Calculated properties

Compound; Space group; Case; Functional; Remark; Result
Al2SSe; No. 187; -; DFT (LDA); -; bulk modulus 34 GPa
Xe; No. 225; -; MACE-MPA-0+D3(BJ) (machine-learned potential); -; volume 66.7 Å³ per atom
S; No. 12; -; r2SCAN+D3(BJ); -; "shortest distance from S to its first shell of neighbours 1.872 Å; longest distance from S to its first shell of neighbours 1.876 Å"
Mg2PtAl; P63/mmc; -; PET-OMat-S (machine-learned potential); -; lowest optical phonon at the zone centre (negative if imaginary) 69.76 cm⁻¹
Ti3Se5 (titanium selenide); No. 15; +3.6% axial strain in the [010] direction; vdW-DF-C09; -; density of states within about 0.4 eV of the Fermi level 0.736 states/eV per atom
RuGe (ruthenium germanide); No. 62; -; CHGNet 0.3.0 (machine-learned potential); -; volume 15.1 Å³ per atom
Mg3ZnSTeSe2; Amm2; -; vdW-DF2; -; mean electron mass 0.16 electron masses
Ga3Sc2In2N7 (gallium scandium indium nitride); No. 139; -; PET-OMat-S (machine-learned potential); -; bulk modulus 175 GPa
CCrFe2Sn; No. 123; -; rVV10; "doubtful; without LO-TO splitting"; top optical phonon 602 cm⁻¹
intermetallic TaNbSn4; No. 97; (110) in-plane biaxial strain of +1.5%; SevenNet-l3i5 (machine-learned potential); -; "energy relative to the unstrained cell 4.980 meV/atom; mean in-plane stress, positive in tension 2.284 GPa"
C14H18Au2Cl4N2; No. 12; (001) in-plane biaxial strain of +1.5%; DFT (LDA); -; calculated band gap 1.62 eV
La2MnRu3As4; P-4m2; -; DFT-PBEsol; -; energy of formation -0.67 eV per atom